Ge(SiH3)(OH)2-SiH3 + HO2⁻ reaction in aqueous solution (Ge–Si bond oxidation, SiGe cluster model), 1 M etchant solution, multistep oxidation mechanism, no additional H₂O modeled explicitly | ωB97M-V/C-PCM//B3LYP-D4 (remark: this method missed its lab check; the change with temperature is unreliable; with so few waters the separated reactants lie too high, so the etchant seems too reactive; ωB97M-V's barriers for Ge and SiGe are far above those from measured etch rates) | log10 of the Eyring rate constant per bond (s⁻¹) at 80 °C and 1 M etchant: 6.8
GeH2(SiH3)-SiH3 + HO2⁻ reaction in aqueous solution (Ge–Si bond oxidation, SiGe cluster model), 1 further explicit water, etchant at 1 mol/L, multistep oxidation | PBE0-D3(BJ)/SMD//B3LYP-D4 (remark: this method missed its lab check; the change with temperature is unreliable; with so few waters the separated reactants lie too high, so the etchant seems too reactive; ωB97M-V's barriers for Ge and SiGe are far above those from measured etch rates) | log10 of the Eyring rate constant per bond (s⁻¹) at 80 °C and 1 M etchant: 7.1
aqueous cleavage of the Al-O bond of [Al(OH)3-OSi(OH)3]⁻ (a cluster model of a silicate of Al) by water, hydrolysis in pure water, 3 additional explicit water molecules | LC-ωPBE-D3(BJ)/SMD//B3LYP-D4 (remark: this method missed its lab check; the change with temperature is unreliable; the metal has fewer neighbors than in many solids, so may react far more easily than its film; the metal may hold too few waters; ωB97M-V's barriers on metals are below measured ones; forms with a further bridge, which can be much lower, were left out) | decadic logarithm of the Eyring–Polanyi rate per bond in s⁻¹ at 80 °C in neat water: 1.2 | decadic logarithm of the Eyring–Polanyi rate per bond in s⁻¹ at 160 °C in neat water: 1.4
the aqueous cleavage of the Si-O bond of Si(OH)3-OH by F⁻, 3 further explicit waters, etchant at 1 mol/L, associative path | r2SCAN-D4/SMD//B3LYP-D4 (remark: this method missed its lab check; the change with temperature is unreliable) | log10 of the Eyring rate constant per bond (s⁻¹) at 80 °C and 1 M etchant: 1.9
the aqueous cleavage of the Si-O bond of Si(OSi(OH)3)2(OH)-OSi(OH)3 (a cluster model of SiO2) by HF2⁻, 3 further explicit waters, etchant at 1 mol/L, associative path | r2SCAN-D4/SMD//B3LYP-D4 (remark: this method missed its lab check; the change with temperature is unreliable) | log10 of the Eyring rate constant per bond (s⁻¹) at 80 °C and 1 M etchant: 5.1
the aqueous cleavage of the Si-O bond of Si(NH2)(OH)2-OSiH3 (a cluster model of silicon oxynitride) by OH⁻, 3 further explicit waters, etchant at 1 mol/L, associative path | r2SCAN-D4/SMD//B3LYP-D4 (remark: this method missed its lab check; the change with temperature is unreliable) | log10 of the Eyring rate constant per bond (s⁻¹) at 80 °C and 1 M etchant: 5.9
oxidation of the Si–Ge bond in SiGe (modeled by the cluster Si(GeH3)(OH)2-GeH3) by H2O2 combined with HCl in aqueous solution, 3 extra waters included explicitly, relative to the preassociated etchant at 1 M, multistep oxidation path | ωB97M-V/C-PCM//B3LYP-D4 (remark: this method missed its lab check; the change with temperature is unreliable; ωB97M-V's barriers for Ge and SiGe are far above those from measured etch rates) | lg(k/s⁻¹) per bond from Eyring theory at 80 °C and c(preassociated etchant) = 1 mol/L: -2.8
splitting of the Si–O linkage of Si(NHSiH3)(OSiH3)(OH)-OSiH3 (a molecular model of silicon oxynitride) by the F⁻ anion in aqueous media, with 3 extra explicit water molecules and 1 M etchant, via an associative route | ωB97M-V/C-PCM//B3LYP-D4 (remark: this method missed its lab check; the change with temperature is unreliable) | log10 of the Eyring rate constant per bond (s⁻¹) at 80 °C and 1 M etchant: 1.8
aqueous oxidation of the Si-H bond of Si(OSiH3)2(SiH3)-H (a cluster model of silicon's native oxide) by H2O2, 3 additional explicit water molecules, 1 M etchant, stepwise oxidation | r2SCAN-D4/SMD//B3LYP-D4 (remark: this method missed its lab check; the change with temperature is unreliable) | log10 of the Eyring rate constant per bond (s⁻¹) at 80 °C and 1 M etchant: 2.1
HF2⁻ attack on cluster-modeled low-k organosilicate (Si(OSiH3)(OH)2-CH3) in water with Si-C bond rupture, with 3 extra explicit water molecules and 1 M etchant, via an associative route | LC-ωPBE-D3(BJ)/SMD//B3LYP-D4 (remark: this method missed its lab check; the change with temperature is unreliable) | log10 of the Eyring rate constant per bond (s⁻¹) at 80 °C and 1 M etchant: -12.2
aqueous-phase hydrolysis of the Ge-Si linkage by H3O⁺ in the GeH2(SiH3)-SiH3 cluster representing SiGe, microsolvated by 3 additional H2O, c(etchant) = 1 mol/L, direct path without an adduct | PBE0-D3(BJ)/SMD//B3LYP-D4 (remark: this method missed its lab check; the change with temperature is unreliable; ωB97M-V's barriers for Ge and SiGe are far above those from measured etch rates) | log10 of the Eyring rate constant per bond (s⁻¹) at 80 °C and 1 M etchant: -18.0 | log10 of the Eyring rate constant per bond (s⁻¹) at 160 °C and 1 M etchant: -13.9
Si-C bond-breaking step in wet etching of low-k OSG (modeled by the SiF3-CH3 cluster) by aqueous F⁻, no further explicit waters, etchant at 1 mol/L, associative path | LC-ωPBE-D3(BJ)/SMD//B3LYP-D4 (remark: this method missed its lab check; the change with temperature is unreliable; rough, as its top isn't a saddle; B3LYP-D4 and ωB97M-V disagree, so the saddle may be misplaced; with so few waters the separated reactants lie too high, so the etchant seems too reactive) | log10 of the Eyring rate constant per bond (s⁻¹) at 80 °C and 1 M etchant: -26.1
aqueous cleavage of the Sn-O bond of Sn(CH3)(OH)2-OSn(OH)2CH3 (a cluster model of a tin-oxo resist) by HO2⁻ (keeping its O-O bond), pathway with the entering group first bound to the metal, at 1 M etchant with 3 more explicit waters | r2SCAN-D4/SMD//B3LYP-D4 (remark: this method missed its lab check; the change with temperature is unreliable; rough, as its top isn't a saddle; the metal has fewer neighbors than in many solids, so may react far more easily than its film; the metal may hold too few waters; ωB97M-V's barriers on metals are below measured ones; forms with a further bridge, which can be much lower, were left out) | log10 of the Eyring rate constant per bond (s⁻¹) at 80 °C and 1 M etchant: 7.5
Si-Br cleavage reaction between the OH⁻ anion and halogen-etched silicon in aqueous media (cluster model: SiH2(SiH3)-Br), microsolvated by 3 additional H2O, c(etchant) = 1 mol/L, direct path without an adduct | PBE0-D3(BJ)/SMD//B3LYP-D4 (remark: this method missed its lab check; the change with temperature is unreliable; rough, as its top isn't a saddle) | log10 of the Eyring rate constant per bond (s⁻¹) at 80 °C and 1 M etchant: 6.7
the aqueous cleavage of the Si-N bond of Si(NH2)2F-NHSiH3 (a cluster model of silicon nitride) by water, 3 further explicit waters, in pure water, associative path | LC-ωPBE-D3(BJ)/SMD//B3LYP-D4 (remark: this method missed its lab check; the change with temperature is unreliable; ωB97M-V's Si-N barriers are far below those from measured etch rates) | decadic logarithm of the Eyring–Polanyi rate per bond in s⁻¹ at 80 °C in neat water: 2.5 | decadic logarithm of the Eyring–Polanyi rate per bond in s⁻¹ at 160 °C in neat water: 2.4
aqueous Ga(OH)2(H2O)-PH2 + H3PO4 reaction (Ga–P cleavage, GaP cluster model), pathway with the entering group first bound to the metal, at 1 M etchant with 3 more explicit waters | ωB97M-V/C-PCM//B3LYP-D4 (remark: this method missed its lab check; the change with temperature is unreliable; the metal has fewer neighbors than in many solids, so may react far more easily than its film; the metal may hold too few waters; ωB97M-V's barriers on metals are below measured ones) | log10 of the Eyring rate constant per bond (s⁻¹) at 80 °C and 1 M etchant: 0.2 | log10 of the Eyring rate constant per bond (s⁻¹) at 160 °C and 1 M etchant: 2.5